Simulation summary

monoclinic HfO2 (P21/c), La on Hf's site next to Sn on Hf's site, in its lowest form at each charge by DD-r2SCAN (remark: the pair may not be bound; not checked against measurements) -> relaxation volume for q = -3, EF at the VBM 36.5 Å³, charge-state -3 relaxation volume, Fermi level pinned to the conduction band edge 32.8 Å³, change in formation energy per unit tensile biaxial strain in the (001) plane for charge state -3 with the Fermi level at the valence band maximum -450 meV/%, dE^f/dε under [100] uniaxial tension, charge state -3, EF = EV -319 meV/%